Calculated properties

CsCl-type CoSi, point defect Sn_Co, on 1 of 16 sublattice sites / r2SCAN+rVV10 (remark: doubtful: it includes the strain energy of another functional's geometry) / substitution energy E_sub 3.36 eV
V12CuGe3 in Pmmm, No. 47, neutral point defect Cu_V (site 3 of 5), vs. pure elements, 32 atoms/cell / GAM (remark: doubtful: it includes the strain energy of another functional's geometry) / E_form 0.68 eV
ordered In0.5Al0.5As in Amm2, No. 38, neutral point defect Vac_As (next to 3 Al, 1 As and 1 In), supercell of 48 atoms / DFT (r2SCAN) / average outward displacement of the defect's nearest neighbors 0.164 Å / maximum host-atom displacement 0.663 Å
Ti2RhSi2 in P4/mbm, Ga substituting for Si, 1 in 12 / DFT (PBEsol) / substitution energy E_sub 0.95 eV
NiAl2O4 in I4_1/amd, No. 141, point defect Li_Ni, on 1 of 4 sublattice sites / DFT (PBEsol) / D(E) averaged from about 0.4 eV below to about 0.4 eV above E_F 0.289 states/eV per atom / spin polarisation of the electronic states near the Fermi level -99.85 % / total spin moment m_s of the cell 7 Bohr magnetons / max. atomic spin moment m_s 1.679 Bohr magnetons
Co2Pt2NiAl, (110)-cut slab, approximately 8 Å thick / DFT (r2SCAN) / electron work function 4.92 eV
AuSnSb in P2_13, No. 198, point defect Se_Sb, on 1 of 8 sublattice sites / hybrid DFT (HSE06) / D(E) averaged from about 0.4 eV below to about 0.4 eV above E_F 0.296 states/eV per atom
Nb5WC2N4 in P3m1, No. 156, neutral point defect Vac_C (next to 6 Nb), vs. pure elements, 48 atoms/cell / DFT (PBEsol) / E_form 2.10 eV
Be2Si2As3P in C2, No. 5 / DFT (PBEsol) / bulk modulus 86 GPa
Ti8Si2C3N3 in P-3m1, Zr substituting for Ti (next to 6 N), 12.5% Zr / DFT (r2SCAN) / length of lattice vector a 3.065 Å / unit cell dimension c 22.78 Å / ⟨d_NN⟩ (dopant site, 6-fold coordination) 2.255 Å / change in cell volume per atom 3.349 %
Sr2FeO3 in Immm, No. 71 / DFT (r2SCAN) / V/N 15.0 Å³ per atom
AgCu3 in P4/mmm / EAM (force field) / V/N 13.2 Å³ per atom
ordered Hf0.5Ti1.5Ga in Pmc2_1, No. 26, neutral point defect Vac_Ga (next to 1 Hf and 8 Ti), vs. pure elements, 24 atoms/cell / DFT (PBEsol) / E_form 2.69 eV
CuF3 in Im-3, neutral Cu interstitial, 32-atom cell / TM / D(E) averaged from about 0.4 eV below to about 0.4 eV above E_F 0.455 states/eV per atom
BaAuGe in P6_3/mmc, No. 194 / DFT (r2SCAN) / length of lattice vector a 4.466 Å / unit cell dimension c 9.792 Å
SnGa2O4 in Ama2, No. 40, neutral point defect Vac_Sn, vs. pure elements, 42 atoms/cell / DFT (r2SCAN) / E_form 3.94 eV
X1-La2SiO5, point defect Ti_La (8-fold site), on 1 of 8 sublattice sites / hybrid DFT (HSE06) / calculated width of the largest electronic gap close to E_F 3.449 eV / calculated occupied-unoccupied gap 3.449 eV / total spin moment m_s of the cell 1 Bohr magnetons; vs measured: La2SiO5 (P21/c): optical gap 4.94 eV (undoped, indirect-allowed Tauc plot, diffuse reflectance)
Hf3Zr2S6Te4 in Cm, sheet, 2 layers / HSE06+D3(BJ) / D(E) averaged from about 0.2 eV below to about 0.2 eV above E_F 0.102 states/eV per atom
Ba4Ag3Ga in Pmm2, No. 25, neutral point defect Vac_Ba (next to 5 Ag and 2 Ga), vs. pure elements, 32 atoms/cell / mBEEF (remark: doubtful: it includes the strain energy of another functional's geometry) / E_form 1.58 eV
Sc2Ir3Zn in P-3m1, No. 164, (10-10) surface plane, film 11.5 angstroms in thickness / BLYP / surface energy σ 1.80 J m-2
Na5CuO2Te in P4/mmm, No. 123 / N12 / calculated width of the largest electronic gap close to E_F 1.475 eV / calculated occupied-unoccupied gap 1.475 eV
SrCuAs, (11-20)-cut slab, thickness ≈ 8 Å, indices referred to the ordered cell, Bi substituted for the outermost As / DFT (LDA) / D(E) averaged from about 0.2 eV below to about 0.2 eV above E_F 0.345 states/eV per atom
PdNi7Ge4 in Pm, No. 6, point defect Cu_Ni (site 2 of 7), on 1 of 14 sublattice sites / DFT (r2SCAN) / D(E) averaged from about 0.4 eV below to about 0.4 eV above E_F 0.429 states/eV per atom
LaScPd6 in P4/mmm, neutral Sc-on-La antisite, 32-atom cell / OFR2 / D(E) averaged from about 0.4 eV below to about 0.4 eV above E_F 0.562 states/eV per atom